formula; functional; remark; result
film of Au(001) on RuO2(100); r2SCAN+rVV10; -; "interface separation energy 0.99 J/m^2; Wad (capped at 2γ_metal) 0.99 J/m^2; angle of contact 107 degrees; separation between the metal and substrate slabs 1.72 Å"
rhombohedral SrSn2As2(0001)/tetragonal GeO2(100) interface; r2SCAN+rVV10 with HSE06 band edges; this method failed a lab check: a barrier's change between two metals on one substrate; "Schottky barrier height for electrons -0.17 eV; Schottky barrier height for holes 3.92 eV"
C2/m As2Te3(100) on Cm B4C(010); r2SCAN+rVV10; -; closest atomic contact across the interface 2.04 Å
tetragonal Ba2ZrO4(001)/rhombohedral CuGaO2(01-12) heterojunction; r2SCAN+rVV10 with HSE06 band edges; -; "Ev(Ba2ZrO4) - Ev(CuGaO2) -1.33 eV; Ec(Ba2ZrO4) - Ec(CuGaO2) 0.84 eV"